Simulation summary

hydrogen-free silicon oxycarbide glass with 9 atomic percent carbon (simulated as Si42C10O64), reaction Si-O + CH3OH → Si-OCH3 + H-O of one molecule with one Si-O bond, at one 1.68 Å bond picked for a low product, with the attacked Si bonded to 3 O and 1 C, and the leaving O to 2 Si at an angle of 125° to the bond, in the product / r2SCAN+rVV10 (remark: the glass is a bond-switching model) / distance between the attacked Si and the leaving O 3.52 angstrom / distance of the molecule's oxygen atom from the attacked silicon atom 1.63 angstrom / distance between the O of the molecule and the transferred H 1.61 angstrom / r(leaving O···transferred H) 0.98 angstrom